## rutile zinc(II) fluoride in P42/mnm
GGA-PBE results
softest optical mode frequency at q = 0 (negative if unstable): 68.46 1/cm
average electronic part of the relative permittivity: 2.541
long-wavelength index of refraction (isotropic average): 1.594
Δn (ne − no): 0.034
lab value: refractive index 1.497 (rutile, single crystal)

## ZnCdGaAl3O8 in R3m, +1.5% biaxial strain in the (0001) plane, other dimensions held
r²SCAN results
softest optical mode frequency at q = 0 (negative if unstable): 148.9 1/cm

## GeSi7 in P-43m, +2% uniaxial strain along [111], other dimensions held
Tersoff (force field) results
softest optical mode frequency at q = 0 (negative if unstable): 201.9 1/cm

## MoHfO4 in Pc
MACE-MPA-0 (machine-learned potential) results
softest optical mode frequency at q = 0 (negative if unstable): 100.5 1/cm

## Sr2HfSnO6 in I4/m
GGA-PBE results
softest optical mode frequency at q = 0 (negative if unstable): -80.04 1/cm

## Zn2TeS in P-4m2
PET-OMat-S (machine-learned potential) results
softest optical mode frequency at q = 0 (negative if unstable): 63.19 1/cm

## GaCd3C in Pm-3m
GGA-PBE results
softest optical mode frequency at q = 0 (negative if unstable): -98.80 1/cm

## HfNbSr2O6 in P4/mmm
MACE-MPA-0 (machine-learned potential) results
softest optical mode frequency at q = 0 (negative if unstable): -44.14 1/cm

## PtNi3Zn4 in R3
PET-OMat-S (machine-learned potential) results
softest optical mode frequency at q = 0 (negative if unstable): 51.03 1/cm

## AgMo3 in Pm-3n
GGA-PBE results
softest optical mode frequency at q = 0 (negative if unstable): 96.90 1/cm

## HfZrO4 in Cmmm, +2% uniaxial strain along [001]
GGA-PBE results
softest optical mode frequency at q = 0 (negative if unstable): 100.3 1/cm
average electronic part of the relative permittivity: 4.905
long-wavelength index of refraction (isotropic average): 2.215

## Mg2Si in Fm-3m, on the lattice of Mg2Ge
PET-OMat-S (machine-learned potential) results
softest optical mode frequency at q = 0 (negative if unstable): 250.2 1/cm

## GeSi9 in I-4
PET-OMat-S (machine-learned potential) results
softest optical mode frequency at q = 0 (negative if unstable): 153.8 1/cm

## InGaNSb in P3m1
SevenNet-0 (machine-learned potential) results
remark: doubtful: it relaxed to a cell whose proportions differ from the given one's by over 8%
softest optical mode frequency at q = 0 (negative if unstable): 32.25 1/cm

## scandium orthoniobate in P-4m2
GGA-PBE results
softest optical mode frequency at q = 0 (negative if unstable): -148.9 1/cm

## Cs2CuYBr6 in Fm-3m
GGA-PBE results
softest optical mode frequency at q = 0 (negative if unstable): 22.07 1/cm

## As2Sb2SeTe5 in Pm
PET-MAD-S 1.6 (machine-learned potential) results
softest optical mode frequency at q = 0 (negative if unstable): -35.58 1/cm

## NiCoFe2 in P4/mmm
MEAM (force field) results
softest optical mode frequency at q = 0 (negative if unstable): 197.0 1/cm

## Co3Mn in P4/mmm
PET-OMat-S (machine-learned potential) results
softest optical mode frequency at q = 0 (negative if unstable): 190.2 1/cm

## rock-salt AgF in Fm-3m, -2.4% uniaxial strain along [001]
PET-MAD-S 1.6 (machine-learned potential) results
softest optical mode frequency at q = 0 (negative if unstable): 185.2 1/cm

## SnMg2SiN4 in I-4, +1.5% uniaxial strain along [100]
LDA results
softest optical mode frequency at q = 0 (negative if unstable): 231.2 1/cm

## ZrHf3 in Pmm2, +2.4% biaxial strain in the (010) plane, other dimensions held
PET-OMat-S (machine-learned potential) results
softest optical mode frequency at q = 0 (negative if unstable): 66.79 1/cm

## Sn3In5Cu3Sb in Amm2
PET-OMat-S (machine-learned potential) results
softest optical mode frequency at q = 0 (negative if unstable): 16.15 1/cm

## Ti2NbVSi4 in Pmm2
PET-OMat-S (machine-learned potential) results
softest optical mode frequency at q = 0 (negative if unstable): 25.27 1/cm